Calculations on SnTaS2 in P63/mmc with r2SCAN yield a fraction of incident solar radiation absorbed by a flat surface of 48 %, a −ε′/ε″ (633 nm) of 0.25, a reflectivity at 633 nm of 51 % and a T_vis (daylight, 10 nm thick film) of 49 %. Calculations on YNiZn in No. 189 with r2SCAN yield a fraction of incident solar radiation absorbed by a flat surface of 36 %, a −ε′/ε″ (633 nm) of 0.28, a reflectivity at 633 nm of 57 %, a T_vis (daylight, 10 nm thick film) of 26 %, a polarised reflectance contrast ΔR at 633 nm of 3 points and a ⟨ε2^inter⟩ (λ = 800–2500 nm) of 42.8. Calculations on ScNiSi3 in No. 65 with r2SCAN yield a fraction of incident solar radiation absorbed by a flat surface of 46 %, a −ε′/ε″ (633 nm) of 0.00, a reflectivity at 633 nm of 52 %, a T_vis (daylight, 10 nm thick film) of 21 %, a polarised reflectance contrast ΔR at 633 nm of 5 points and a ⟨ε2^inter⟩ (λ = 800–2500 nm) of 22.2. Calculations on BaRhSn3 in No. 107 with r2SCAN yield a fraction of incident solar radiation absorbed by a flat surface of 41 %, a −ε′/ε″ (800 nm) of 0.59, a reflectivity at 800 nm of 65 %, a T_vis (daylight, 10 nm thick film) of 29 % and a polarised reflectance contrast ΔR at 800 nm of 23 points. Calculations on TlLu2Te6 in No. 139 with r2SCAN yield a fraction of incident solar radiation absorbed by a flat surface of 43 %, a −ε′/ε″ (633 nm) of 0.00, a reflectivity at 633 nm of 58 % and a T_vis (daylight, 10 nm thick film) of 69 %. Calculations on BiSb2 in No. 164 with r2SCAN+rVV10 yield a fraction of incident solar radiation absorbed by a flat surface of 28 %, a −ε′/ε″ (633 nm) of 0.18 and a reflectivity at 633 nm of 70 %. With r2SCAN, we obtain for SrNi2Si2 in No. 139 a fraction of incident solar radiation absorbed by a flat surface of 34 %, a −ε′/ε″ (633 nm) of 0.77, a reflectivity at 633 nm of 68 %, a polarised reflectance contrast ΔR at 633 nm of 10 points and a ratio of the second-largest to the largest principal plasma energy of 1. With r2SCAN+rVV10, we obtain for HgTe in Pm-3m a fraction of incident solar radiation absorbed by a flat surface of 29 % and a −ε′/ε″ (800 nm) of 1.33. With r2SCAN+rVV10, we obtain for PbTaS2 in No. 194 a fraction of incident solar radiation absorbed by a flat surface of 51 %, a −ε′/ε″ (633 nm) of 0.00 and a reflectivity at 633 nm of 37 %. With r2SCAN, we obtain for MoSi2-type Zr2Cu a fraction of incident solar radiation absorbed by a flat surface of 38 % and a ratio of the second-largest to the largest principal plasma energy of 1. With r2SCAN, we obtain for Zr5CdP4 in No. 164 a fraction of incident solar radiation absorbed by a flat surface of 41 %, a −ε′/ε″ (532 nm) of 0.25, a reflectivity at 532 nm of 54 % and a T_vis (daylight, 10 nm thick film) of 27 %. With r2SCAN, we obtain for ScIr3B2 in No. 191 a fraction of incident solar radiation absorbed by a flat surface of 51 %, a −ε′/ε″ (633 nm) of 0.00, a reflectivity at 633 nm of 46 %, a T_vis (daylight, 10 nm thick film) of 28 %, a polarised reflectance contrast ΔR at 633 nm of 6 points and a ratio of the second-largest to the largest principal plasma energy of 0.99. With r2SCAN+rVV10, we obtain for ZrBi in Cmcm a fraction of incident solar radiation absorbed by a flat surface of 48 %, a −ε′/ε″ (633 nm) of 0.00, a reflectivity at 633 nm of 50 %, a T_vis (daylight, 10 nm thick film) of 23 % and a polarised reflectance contrast ΔR at 633 nm of 9 points. Calculations on SrMg2In in No. 63 with r2SCAN yield a fraction of incident solar radiation absorbed by a flat surface of 37 %, a −ε′/ε″ (300 nm) of 1.11, a reflectivity at 300 nm of 63 % and a T_vis (daylight, 10 nm thick film) of 18 %. Calculations on In3Sb2Te3 in No. 166 with r2SCAN+rVV10 yield a fraction of incident solar radiation absorbed by a flat surface of 26 %, a −ε′/ε″ (532 nm) of 0.80, a reflectivity at 532 nm of 71 % and a T_vis (daylight, 10 nm thick film) of 18 %. Calculations on Y4NiCu3Si4 in No. 194 with r2SCAN yield a fraction of incident solar radiation absorbed by a flat surface of 43 %, a −ε′/ε″ (633 nm) of 0.59, a reflectivity at 633 nm of 57 %, a polarised reflectance contrast ΔR at 633 nm of 23 points and a ratio of the second-largest to the largest principal plasma energy of 1. Calculations on Mg2Ga2Al in No. 139 with r2SCAN yield a fraction of incident solar radiation absorbed by a flat surface of 14 %, a −ε′/ε″ (250 nm) of 4.89, a reflectivity at 250 nm of 88 %, a T_vis (daylight, 10 nm thick film) of 10 % and a polarised reflectance contrast ΔR at 250 nm of 4 points. With r2SCAN+rVV10, we obtain for AcSbO in No. 129 a fraction of incident solar radiation absorbed by a flat surface of 41 %, a −ε′/ε″ (633 nm) of 2.65, a reflectivity at 633 nm of 66 %, a T_vis (daylight, 10 nm thick film) of 81 %, a polarised reflectance contrast ΔR at 633 nm of 67 points and a ratio of the second-largest to the largest principal plasma energy of 1. Calculations on Nb8C7 in No. 225 with r2SCAN yield a fraction of incident solar radiation absorbed by a flat surface of 42 %, a −ε′/ε″ (633 nm) of 0.00, a reflectivity at 633 nm of 51 %, a polarised reflectance contrast ΔR at 633 nm of 0 points and a ratio of the second-largest to the largest principal plasma energy of 1. With r2SCAN+rVV10, we obtain for K3PtAu2 in No. 63 a fraction of incident solar radiation absorbed by a flat surface of 63 %, a −ε′/ε″ (633 nm) of 0.15 and a reflectivity at 633 nm of 36 %. Calculations on Sc2Ga5Sn in No. 123 with r2SCAN yield a fraction of incident solar radiation absorbed by a flat surface of 27 %, a −ε′/ε″ (633 nm) of 0.42, a reflectivity at 633 nm of 69 %, a T_vis (daylight, 10 nm thick film) of 14 %, a polarised reflectance contrast ΔR at 633 nm of 1 points and a ⟨ε2^inter⟩ (λ = 800–2500 nm) of 39.2. With r2SCAN, we obtain for ThCr2Si2-type ScCo2Si2 a fraction of incident solar radiation absorbed by a flat surface of 45 %, a −ε′/ε″ (633 nm) of 0.29, a reflectivity at 633 nm of 52 %, a polarised reflectance contrast ΔR at 633 nm of 23 points and a ratio of the second-largest to the largest principal plasma energy of 0.69. With r2SCAN, we obtain for NbOsB3 in No. 63 a fraction of incident solar radiation absorbed by a flat surface of 40 %, a −ε′/ε″ (450 nm) of 0.00, a reflectivity at 450 nm of 53 % and a polarised reflectance contrast ΔR at 450 nm of 10 points. Calculations on CaZn2 in P63/mmc with r2SCAN yield a fraction of incident solar radiation absorbed by a flat surface of 30 %, a −ε′/ε″ (300 nm) of 0.39, a reflectivity at 300 nm of 44 %, a T_vis (daylight, 10 nm thick film) of 24 % and a polarised reflectance contrast ΔR at 300 nm of 7 points. Calculations on Mg2Hg in No. 62 with r2SCAN yield a fraction of incident solar radiation absorbed by a flat surface of 21 %, a −ε′/ε″ (250 nm) of 3.18, a reflectivity at 250 nm of 80 %, a T_vis (daylight, 10 nm thick film) of 16 % and a polarised reflectance contrast ΔR at 250 nm of 3 points. Calculations on Ca2ZnAl3 in No. 166 with r2SCAN yield a fraction of incident solar radiation absorbed by a flat surface of 31 %, a −ε′/ε″ (555 nm) of 0.16, a reflectivity at 555 nm of 50 %, a T_vis (daylight, 10 nm thick film) of 31 %, a polarised reflectance contrast ΔR at 555 nm of 4 points and a ratio of the second-largest to the largest principal plasma energy of 1. Calculations on h-zirconium ruthenium phosphide with r2SCAN yield a fraction of incident solar radiation absorbed by a flat surface of 47 %, a −ε′/ε″ (633 nm) of 0.00, a reflectivity at 633 nm of 51 %, a T_vis (daylight, 10 nm thick film) of 18 %, a polarised reflectance contrast ΔR at 633 nm of 5 points and a ⟨ε2^inter⟩ (λ = 800–2500 nm) of 30.4. With r2SCAN+rVV10, we obtain for Ca2Cu2I in No. 187 a fraction of incident solar radiation absorbed by a flat surface of 49 %, a −ε′/ε″ (633 nm) of 0.22 and a reflectivity at 633 nm of 57 %. With r2SCAN+rVV10, we obtain for shandite-type Ni3In2S2 a fraction of incident solar radiation absorbed by a flat surface of 52 %, a −ε′/ε″ (633 nm) of 0.00, a reflectivity at 633 nm of 40 %, a T_vis (daylight, 10 nm thick film) of 36 %, a polarised reflectance contrast ΔR at 633 nm of 10 points and a ratio of the second-largest to the largest principal plasma energy of 1. Calculations on TaWTe2 in No. 174 with r2SCAN yield a fraction of incident solar radiation absorbed by a flat surface of 62 %, a −ε′/ε″ (633 nm) of 0.00, a reflectivity at 633 nm of 33 % and a T_vis (daylight, 10 nm thick film) of 44 %. Calculations on Pd2ZrIn in Fm-3m with r2SCAN yield a fraction of incident solar radiation absorbed by a flat surface of 46 %, a −ε′/ε″ (633 nm) of 0.00, a reflectivity at 633 nm of 36 %, a T_vis (daylight, 10 nm thick film) of 37 %, a polarised reflectance contrast ΔR at 633 nm of 0 points and a ratio of the second-largest to the largest principal plasma energy of 1. Calculations on Mg2AuZn3 in No. 194 with r2SCAN yield a fraction of incident solar radiation absorbed by a flat surface of 25 %, a −ε′/ε″ (250 nm) of 1.44, a reflectivity at 250 nm of 65 % and a T_vis (daylight, 10 nm thick film) of 18 %.